With DFT-PBEsol, we obtain for YGaAl2N4 (#111) a calculated density of 4.505 g/cc, an average nearest-neighbor distance ⟨dNN⟩ of 1.970 angstrom, a unit-cell parameter a of 4.601 angstrom, a unit cell dimension c of 4.679 angstrom and an avg. NN distance at the Y site (4 neighbors) of 2.172 angstrom.

With DFT-PBE, we obtain for Al3C2F (P-4m2) a calculated density of 3.135 g/cc, an average nearest-neighbor distance ⟨dNN⟩ of 2.135 angstrom, a unit-cell parameter a of 2.904 angstrom, a unit cell dimension c of 7.790 angstrom and a mean distance between the Al site and its first-shell neighbors of 2.166 angstrom.

With DFT-PBE, we obtain for Re6IrPd (#187) a calculated density of 19.85 g/cc, an average nearest-neighbor distance ⟨dNN⟩ of 2.698 angstrom, a unit-cell parameter a of 5.567 angstrom, a unit cell dimension c of 4.412 angstrom and an avg. NN distance at the Re site (12 neighbors) of 2.751 angstrom.

Calculations on AuInO2 (#194) with DFT-PBE yield a calculated density of 9.295 g/cc, an average nearest-neighbor distance ⟨dNN⟩ of 2.102 angstrom, a unit-cell parameter a of 3.373 angstrom, a unit cell dimension c of 12.47 angstrom and an avg. NN distance at the In site (6 neighbors) of 2.214 angstrom.

Calculations on ordered In0.6Ga0.2Al0.2N (#160) with DFT (r2SCAN) yield a calculated density of 6.194 g/cc, an average nearest-neighbor distance ⟨dNN⟩ of 2.009 angstrom, a unit-cell parameter a of 3.372 angstrom, a unit cell dimension c of 41.75 angstrom and an avg. NN distance at the N site (4 neighbors) of 2.075 angstrom.

With DFT-PBE, we obtain for Ca2ScNbO6 (#123) a calculated density of 3.963 g/cc, an average nearest-neighbor distance ⟨dNN⟩ of 2.119 angstrom, a unit-cell parameter a of 4.027 angstrom, a unit cell dimension c of 8.113 angstrom and an avg. NN distance at the Sc site (6 neighbors) of 2.046 angstrom.

Calculations on NiS (#129) with PBE+D3(BJ) yield a calculated density of 4.842 g/cc, an average nearest-neighbor distance ⟨dNN⟩ of 2.202 angstrom, a unit-cell parameter a of 3.727 angstrom, a unit cell dimension c of 4.481 angstrom and an avg. NN distance at the Ni site (4 neighbors) of 2.202 angstrom. Experimentally, NiS (phase not stated) has a density of 5.5 g/cm³ (298 K, hexagonal).

With PBE+D3(BJ), we obtain for ordered VS0.5Se1.5 (#156) a calculated density of 5.669 g/cc, an average nearest-neighbor distance ⟨dNN⟩ of 2.430 angstrom, a unit-cell parameter a of 3.263 angstrom, a unit cell dimension c of 11.78 angstrom and an avg. NN distance at the V site (6 neighbors) of 2.442 angstrom.